First-principles data

1. In2Ra3O5Cl2 (space group I4/mmm, #139): r²SCAN conduction-band effective mass 0.29 mₑ
2. InZnAu5 (space group Cmcm, #63): r²SCAN number of 5p electrons per indium atom in filled states 2.5, mean energy of the filled indium 5p states measured from the Fermi level -4.03 eV